DFT results

Rb₂SiS₃ [C2/m], temperature: 60 by r2SCAN → lattice thermal conductivity along c at 60 K by the Boltzmann equation in r2SCAN 2.54 W/(m K)